{"compound": "C24H10F24N10Rh2", "space_group": "P-1", "system": "pressurized to 0.5 GPa", "method": "SevenNet-l3i5+D3(BJ) (machine-learned potential)", "remark": "without LO-TO splitting", "maximum zone-center phonon frequency (no LO-TO splitting) [cm⁻¹]": 3127}